DFT results

Calculations on TiPo (P63/mmc, No. 194) with r2SCAN meta-GGA yield an enthalpy of formation of -0.23 eV atom⁻¹.